Calculated properties

When Mg4Y3Ca [P4/mmm] is calculated with r2SCAN meta-GGA, the formation energy per atom is -0.10 eV per atom.

We ran r2SCAN+rVV10 on OsAg2NaCl8 [P2/m] and found that its formation energy per atom is -0.90 eV per atom.

When InPtLa3 [C2/m] is calculated with r2SCAN meta-GGA, the formation energy per atom is -0.76 eV per atom.

When C15H18O4S [P-1] is calculated with r2SCAN+rVV10, the formation energy per atom is -0.21 eV per atom.